DFT results

| Formula | Space group | Method | Result |
|---|---|---|---|
| Y3Ag | Pnma | r²SCAN | mean interband ε2 from 800 to 2500 nm 33 |
| MgGa2TeO6 | C2/c | r²SCAN | gap slope with pressure 17.2 meV/GPa; calculated gap slope with log volume -1.77 eV; calculated least direct gap slope with log volume -1.30 eV; hydrostatic bulk modulus 103 GPa |
| TlHg5Cl11 | C2/m | r2SCAN+rVV10 | bulk modulus 19 GPa |
| Ni4Ga3Si | R3 | r²SCAN | interband ε2 (3 eV) 15; interband ε2 (5 eV) 12 |